Computed values

Nb3WSi2C6 (P3m1) by vdW-DF3-opt2 => average DOS within approximately ±0.4 eV of the Fermi level 0.454 states/eV per atom
Ba6O5F (C2/m, no. 12) by DFT-r2SCAN => average DOS within approximately ±0.4 eV of the Fermi level 0.182 states/eV per atom
La2Cu2P3 (P-1, no. 2), neutral Cu vacancy (VCu) (5-fold site), 28 atoms per supercell by DFT-PBEsol => average DOS within approximately ±0.4 eV of the Fermi level 0.368 states/eV per atom
HfTa2SnSe8 (P2/m), neutral Ta interstitial, 36-atom cell by rVV10 => average DOS within approximately ±0.4 eV of the Fermi level 0.316 states/eV per atom